Calculated properties

Q: What does DFT-r2SCAN give for PdPt<sub>4</sub>(110) surface [Immm, No. 71]?
A: The work function Φ is 5.6 eV.